[rev-vdW-DF2] CdSn3O4 (space group P4mm), lattice fixed to that of MgSn3O4 (remark: doubtful: the gap is so narrow that the bands may be inverted): hole mass (harmonic mean over directions) = 0.746 m_e
[DFT (r2SCAN)] Ba2SrAu3In9 (space group Fmm2): volume = 27.4 Å³ per atom
[PET-OMat-S+D3(BJ) (machine-learned potential)] Zr2Sn2S5Se3 (space group P3m1): energy of formation = -1.00 eV per atom
[DFT (LDA)] H4FeO2Br2 (space group C2/m), magnetic configuration: parallel: volume = 12.1 Å³ per atom
[vdW-DF2] TaMo6Cr (space group Cmmm): volume = 16.6 Å³ per atom
[DFT (r2SCAN)] BaOsFeO6 (space group P-31m): density = 6.126 g/cm³, lattice constant a = 5.160 Å, lattice constant c = 11.27 Å
[DFT-PBEsol] Ir2Ga5 (space group C2/c): volume = 16.0 Å³ per atom
[DFT (LDA)] C8H9NOS (space group P-1), pressurized to 3 GPa: hole mass (harmonic mean over directions) = 2.220 m_e
[r2SCANh] zinc silicon phosphide (space group Pna21), [100] axis strained uniaxially by +1.5%: theoretical band gap = 2.35 eV [measured: unstrained ZnSiP2 (chalcopyrite, I-42d): band gap = 2.07 eV]
[DFT-PBEsol] ZnNiO2 (space group R3m), spin spiral with a rotation angle of 90°: mean distance to the nearest neighbour = 1.939 Å
[DFT (r2SCAN)] FeTi2Ga2 (space group P4/mbm), +1.5% equibiaxial strain in (001): theoretical band gap = 0.00 eV
[DFT-PBEsol] Y2SeO5 (space group Aem2): theoretical smallest direct gap = 3.265 eV